[DFT (r2SCAN)] YGaAl3N5 (Imm2, No. 44), +0.5% biaxial strain in the (100) plane (remark: without LO-TO splitting): highest optical phonon frequency at Γ = 792 cm-1
[DFT (PBEsol)] BeZn3S3Se (R3m, No. 160): electron effective mass m* = 0.18 mₑ